DFT results

PBEsol run on Pt3Zn3Sn2 [Pmm2] finished: density of states within about 0.4 eV of the Fermi level = 0.311 states/eV per atom
LDA run on IrCuAl4 [I422], neutral O interstitial, 24-atom cell finished: density of states within about 0.4 eV of the Fermi level = 0.359 states/eV per atom
PBEsol run on ZrS [Pmmn, no. 59], Hf substitutional on Zr (HfZr), 6.25% Hf-doped, under +1% (100) epitaxial strain finished: density of states within about 0.4 eV of the Fermi level = 0.616 states/eV per atom
LDA run on TeS3 [Im-3m, no. 229] finished: density of states within about 0.4 eV of the Fermi level = 0.576 states/eV per atom
r2SCAN+rVV10 run on PtPd2 [P-3m1], Ru substituting for Pd (next to 12 Pd), 1 in 16 (remark: doubtful) finished: density of states within about 0.4 eV of the Fermi level = 1.480 states/eV per atom
PBE run on TiMo3CN3 [P3m1, no. 156] finished: density of states within about 0.4 eV of the Fermi level = 0.506 states/eV per atom
r²SCAN run on Rh [Fm-3m], Fe substituting for Rh, 12.5% Fe finished: density of states within about 0.4 eV of the Fermi level = 1.083 states/eV per atom, spin polarisation near the Fermi level = 3.36 %, net spin moment of the cell = 4.659 μB, largest spin moment on one atom = 3.474 μB
PBEsol run on TaV4Cr [F-43m], Mo substituting for Ta, 1 in 4 finished: density of states within about 0.4 eV of the Fermi level = 0.758 states/eV per atom
r²SCAN run on Hf2CN [R-3m, no. 166], neutral C vacancy (VC), 28-atom simulation cell finished: density of states within about 0.4 eV of the Fermi level = 0.239 states/eV per atom
PBE run on Pt8S4SbSe11 [P3m1, no. 156] finished: density of states within about 0.4 eV of the Fermi level = 0.266 states/eV per atom
LDA run on SnSiGe2 [P3m1], Al substituting for Sn, 1 in 9 finished: density of states within about 0.4 eV of the Fermi level = 0.103 states/eV per atom
PBE run on NiIr [P4/mmm, no. 123] finished: density of states within about 0.4 eV of the Fermi level = 1.406 states/eV per atom
PBEsol run on Re4As6S3 [R3m, no. 160], Nb substitutional on Re (NbRe) (next to 3 As, 3 Re and 3 S), 1-in-8 replacement finished: density of states within about 0.4 eV of the Fermi level = 0.278 states/eV per atom
LDA run on NbMoS4 [P-6m2, no. 187], (0001) biaxial strain, ε_∥ = +3% finished: density of states within about 0.4 eV of the Fermi level = 0.377 states/eV per atom
r2SCAN+D3(BJ) run on PtTe [R-3m, no. 166] finished: density of states within about 0.4 eV of the Fermi level = 0.430 states/eV per atom
PBE+D3(BJ) run on TaMoSSe3 [P3m1, no. 156], As substitutional on Se (AsSe) (site 2 of 3), 16.7% As-doped, under +1% (0001) epitaxial strain finished: density of states within about 0.4 eV of the Fermi level = 0.480 states/eV per atom
r²SCAN run on Os4Cd3Si3 [C2/m] finished: density of states within about 0.4 eV of the Fermi level = 0.604 states/eV per atom
PBE run on Ti6Ni16Ge7 [Fm-3m, no. 225], neutral Ge vacancy (VGe) (site 2 of 2), 29-atom simulation cell finished: density of states within about 0.4 eV of the Fermi level = 0.748 states/eV per atom
LDA run on Pt5SbSi [P4/mmm, no. 123], Ir substitutional on Pt (IrPt) (11-fold site), dopant: Ir, 5% finished: density of states within about 0.4 eV of the Fermi level = 0.369 states/eV per atom
PBEsol run on HfTiV2O8 [P2, no. 3] finished: density of states within about 0.4 eV of the Fermi level = 0.378 states/eV per atom, spin polarisation near the Fermi level = 95.64 %, largest spin moment on one atom = 1.022 μB
AM05 run on ZrTi2Ta2N5 [Immm, no. 71] finished: density of states within about 0.4 eV of the Fermi level = 0.423 states/eV per atom
rSCAN run on ordered Sn0.125Ge0.625Si0.25 [P3m1, no. 156], Sb substitutional on Sn (SbSn), 1-in-4 replacement finished: density of states within about 0.4 eV of the Fermi level = 0.175 states/eV per atom
r²SCAN run on MnP-type NiSi [Pnma], Al substituting for Si, 1 in 16 finished: density of states within about 0.4 eV of the Fermi level = 0.252 states/eV per atom
PBEsol run on In4Sb3As [P3m1] finished: density of states within about 0.4 eV of the Fermi level = 0.054 states/eV per atom
PBE run on alpha-Zr [P63/mmc] finished: density of states within about 0.4 eV of the Fermi level = 1.123 states/eV per atom
LDA run on V2W2MoC3N2 [Cm, no. 8], S substitutional on C (S_C) (next to 2 Mo, 1 V and 3 W), dopant: S, 16.7% finished: density of states within about 0.4 eV of the Fermi level = 0.251 states/eV per atom
PBE run on rock-salt ZrC [Fm-3m, no. 225] finished: density of states within about 0.4 eV of the Fermi level = 0.163 states/eV per atom
PBEsol run on Ge3C [P3m1, no. 156] (remark: doubtful) finished: density of states within about 0.4 eV of the Fermi level = 0.179 states/eV per atom
r²SCAN run on LiBa3Ru2O9 [P6_3/mmc, no. 194] (remark: not the ground state) finished: density of states within about 0.4 eV of the Fermi level = 0.255 states/eV per atom, spin polarisation near the Fermi level = 98.31 %, largest spin moment on one atom = 1.215 μB
PBEsol run on Fe [Fm-3m, no. 225] (remark: doubtful) finished: density of states within about 0.4 eV of the Fermi level = 1.612 states/eV per atom
optB88-vdW run on TaWS3Te [P3m1, no. 156], neutral Te vacancy (VTe), 24-atom simulation cell finished: density of states within about 0.4 eV of the Fermi level = 0.398 states/eV per atom
rev-vdW-DF2 run on anti-CdI2-type Ag2F finished: density of states within about 0.4 eV of the Fermi level = 0.125 states/eV per atom